Computed values

r2SCAN+rVV10 gives the (1 1 0) face of BeTlPS₄ [#82] (remark: perhaps lowered by a distortion) a surface energy per unit area of 0.3 J m-2.
r2SCAN+rVV10 gives the (211) surface of chalcopyrite ZnSiAs2 [I-42d] a surface energy per unit area of 1.1 J m-2.